DFT results

SnCl₄ adsorbate on NH₂/NH-terminated β-Si₃N₄(0001) (6.0 NH₂ nm⁻², 6.0 NH nm⁻²), adsorbed as the whole molecule, 0.67 per square nanometre
functional: r2SCAN+rVV10
shortest Sn-N bond length between adsorbate and surface: 2.15 Å
shortest N-H···Cl hydrogen bond length, from surface H to acceptor Cl: 2.49 Å
largest adsorption-induced change in Sn-Cl bond length: 0.129 Å